[r2SCAN] InGaZnO4 in the amorphous phase, O atom (bonded to 2 In and 1 Ga; 3.90 Å from the defect) at interstitial H (charge -1; as a hydroxyl; nearest metals Zn at 2.4 Å, Ga at 2.4 Å, Zn at 2.5 Å, In at 2.7 Å and In at 2.8 Å) (remark: such values missed their lab check; a learned potential made the glass; metals trap two of the electrons, and in HSE06 such forms are almost never as stable as charge +1): electric quadrupole coupling constant C_Q of the O-17 nucleus = 3.90 MHz, electric field gradient asymmetry parameter = 0.79